Simulation summary

crystal & symmetry & theory & V/N [Å^3/atom] \\
\hline
NiCu$_{4}$Al$_{7}$ & Pmmm, #47 & DFT-PBE & 15.7 \\